## amorphous SiO2 with 4.1 OH per nm², reaction [C4H10O2Si]H* + Ru(EtCp)2 → [C4H10O2Si]Ru(EtCp)* + EtCpH (Ru(EtCp)2 = bis(ethylcyclopentadienyl)ruthenium) at a full inhibitor layer of butyltrihydroxysilane (bound by Si(nBu)(OH)3 + H* → SiC4H11O2* + H2O; 2.8 per nm²), 1.45 nm² cell, gas at 10 Pa
transition-state theory on rev-vdW-DF2//r²SCAN+rVV10 results
remark: not checked against measurements; one patch of a glass that a learned potential made; the slab has a lower form; with estimated vibrations
activation energy of the reaction from the adsorbed state, from the local Arrhenius slope at 250 °C: 1.90 eV
lg(k/s⁻¹) for the reaction starting from the adsorbed state, 250 °C: -7.3
log10(k_rev/s⁻¹) at 250 °C: 4.8
Arrhenius desorption energy E_des of the gaseous product, T = 250 °C: 1.46 eV
log10(k_des/s⁻¹) of the gaseous product at 250 °C: 3.6
log10 of the probability of reaction per gas-surface collision at 250 °C: -20.4

## amorphous Si3N4 with surface densities of 4.3 NH2 and 4.3 NH per nm², reaction [C5H9O2]* + Ru(tmm)(CO)3 → [C5H9O2]Ru(tmm)(CO)2* + CO (Ru(tmm)(CO)3 = tricarbonyl(trimethylenemethane)ruthenium) at a full inhibitor layer of pivalic acid (bound by tBuCOOH + NH2* → C5H9O2* + NH3; 3.4 per nm²), less one molecule per cell,, lateral cell area 1.16 nm², under 10 Pa of gas
transition-state theory on rev-vdW-DF2//r²SCAN+rVV10 results
remark: not checked against measurements; its edge-sharing tetrahedra may be unusually reactive; one patch of a glass that a learned potential made; the slab has a lower form; with estimated vibrations
activation energy of the reaction from the adsorbed state, from the local Arrhenius slope at 250 °C: 1.89 eV
lg(k/s⁻¹) for the reaction starting from the adsorbed state, 250 °C: -4.8
log10(k_rev/s⁻¹) at 250 °C: 9.9
log10 of the probability of reaction per gas-surface collision at 250 °C: -17.3

## amorphous Al2O3 with 7.2 OH/nm², reaction O-H* + MoO2Cl2 → O-MoO2Cl* + HCl at a full inhibitor layer of (dimethylamino)trimethylsilane (bound by SiMe3(NMe2) + H* → SiC3H9* + C2H7N; 2.7 per nm²), less one molecule per cell,, lateral cell area 1.11 nm², under 10 Pa of gas
transition-state theory on optB88-vdW//r²SCAN+rVV10 results
remark: not checked against measurements; one patch of a glass that a learned potential made; the slab has a lower form; with estimated vibrations
activation energy of the reaction from the adsorbed state, from the local Arrhenius slope at 400 °C: 0.69 eV
lg(k/s⁻¹) for the reaction starting from the adsorbed state, 400 °C: 8.1
log10(k_rev/s⁻¹) at 400 °C: 9.7
log10(k_des/s⁻¹) of the gaseous product at 400 °C: 12.7
log10 of the probability of reaction per gas-surface collision at 400 °C: 0.0

## clean (0001) surface of ruthenium, reaction HfCp2Cl2 → C10H9Cl2Hf* + H* (by C-H scission; HfCp2Cl2 = dichlorobis(cyclopentadienyl)hafnium) at a full inhibitor layer of butanethiol (bound by BuSH → C4H9S* + ½ H2; 5.7 per nm²), less one molecule per cell,, lateral cell area 1.57 nm², under 10 Pa of gas
transition-state theory on optB88-vdW//r²SCAN+rVV10 results
remark: not checked against measurements; an unconfirmed saddle; with estimated vibrations
activation energy of the reaction from the adsorbed state, from the local Arrhenius slope at 250 °C: 1.46 eV
lg(k/s⁻¹) for the reaction starting from the adsorbed state, 250 °C: -1.9
log10(k_rev/s⁻¹) at 250 °C: 10.1
log10 of the probability of reaction per gas-surface collision at 250 °C: -12.8